Simulation summary

| Crystal | Case | Functional | Remark | Result |
|---|---|---|---|---|
| Si–As bond rupture of SiF3–AsH2, a Si:As cluster model, by water-solvated OH⁻ | 3 further explicit waters, etchant at 1 mol/L, associative path | ωB97M-V/SMD//B3LYP-D4 | this method missed its lab check | relative electronic energy of the H-transfer transition state TS4 (separated reactants as zero) -80.8 kJ/mol; ΔEel(separated reactants → product complex) -215.1 kJ/mol |
| Ge-N cleavage by aqueous HF2⁻ etchant on surface-oxidized Ge nitride (surface cluster model GeF3-NH2) | 3 further explicit waters, etchant at 1 mol/L, associative path | ωB97M-V/SMD//B3LYP-D4 | this method missed its lab check | electronic energy of the fourth transition state relative to the separated reactants (Ge-F forms and H transfer) -109.0 kJ/mol; ΔEel for separated reactants → Int4 (adduct) -176.9 kJ/mol; electronic energy of the fifth transition state (Ge–N bond breaking) relative to the isolated reactants -92.9 kJ/mol; ΔEel(separated reactants → product complex) -202.8 kJ/mol |